Task: estimate the r2SCAN+rVV10 result for Cu3Te2Se [Cmcm].
Answer: total magnetic moment per atom 0.00 μB per atom